Simulation summary

Compound & System & Theory & Remark & Binding energy before reaction (negative if bound) [eV] & Reaction energy after desorption of the gaseous product, relative to the separated reactants [eV] & Reaction energy ΔE, separated reactants → adsorbed products (before desorption) [eV] & Energy required to desorb the gaseous product [eV] \\
\hline
hydroxylated (101) surface of α-cristobalite SiO$_{2}$, 4.9 OH nm⁻², all single silanols & reaction O-HfBr3* + H → O-HfBr2* + HBr (ligand's removal by a hydrogen atom; following O-H* + HfBr4 → O-HfBr3* + HBr; the grafted Hf is bonded to one O and one OH of the surface), A = 1.63 nm² per surface cell & ωB97M-V//r2SCAN+rVV10 & not checked against measurements & 0.02 & 0.68 & 0.33 & 0.35 \\